LDA run on Li₆P₂Te₃Se₅ in P1 (remark: doubtful: it includes the strain energy of another functional's geometry) finished: enthalpy of mixing ΔH_mix from the Pmn21 end members Li₃PSe₄ and Li₃PTe₄ = 1.519 meV/atom